DFT results

Crystal	Space group	Method	Result	lab value
ZnSe	Fm-3m	r²SCAN	theoretical band gap 0.00 eV	ZnSe (F-43m): band gap 2.67 eV (300 K, direct)
BeSnSb2	I-42d	r2SCAN's bands fitted to HSE06's (with spin-orbit coupling)	band gap of the bands used, in HSE06 with spin-orbit coupling 0.28 eV	-
Ca2CdN2	I4/mmm, no. 139	r²SCAN	highest vibration at Γ, without the longitudinal shift 599 cm⁻¹; lowest optical vibration 122 cm⁻¹; root-mean-square frequency of the vibrations 276 cm⁻¹	-
wurtzite AlN	P63mc	r2SCAN with independent particles and HSE06's gap, at long wavelengths	long-wave birefringence by independent particles 0.036; long-wave refractive index by independent particles 1.99	refractive index 2.2